Rb2UO4 [I4/mmm], neutral Rb interstitial, 35-atom cell by DFT-PBEsol => net spin moment of the cell 1 μB, largest spin moment on one atom 0.226 μB
YRh<sub>2</sub>Zn<sub>4</sub> [P4<sub>2</sub>/mnm, tetragonal] by optB88-vdW => density of states within about 0.4 eV of the Fermi level 0.443 states/eV per atom
RbHS(0 1 0) [P2<sub>1</sub>/m, monoclinic], film thickness 20.2 Å by r²SCAN+D3(BJ) => ionization energy 4.86 eV
trigonal ordered In$_{0.25}$Ga$_{0.25}$Al$_{0.5}$N [P3m1, trigonal], C$_{N}$ defect (site 7 of 8), on 1 of 24 sublattice sites by BLYP (remark: doubtful: the moment doesn't fit the electron count, so bands are partly filled on this k-mesh) => net spin moment of the cell 0.750 μB, largest spin moment on one atom 0.203 μB